With r²SCAN+rVV10, we obtain for an Al atom (bonded to 3 Cl, and to F of the surface) of intact adsorbed AlCl3 on (0001) surface of β-Si₃N₄ with 6.0 F/nm² and 6.0 NH/nm² (coverage 0.67 per nm²) a bonded Al–Cl distance of 2.10 angstrom, an adsorbate–surface Al–F bond length of 1.88 angstrom and a height above the topmost non-hydrogen atom of the adsorbate-free surface of 1.9 angstrom.